Computed values

AuCrO2 [R-3m] (lattice parameters set to AgCrO2 values) was studied in r2SCAN, where its maximum local spin moment equals 2.892 μB.
Within PET-OMAD-S (machine-learned potential), Ir5B4 [P63/mmc] (+2% biaxial strain in the (0001) plane) is found to have a ΔE vs. the undeformed cell of 7.421 meV/atom and an average in-plane normal stress (+ tensile, − compressive) of 5.856 GPa.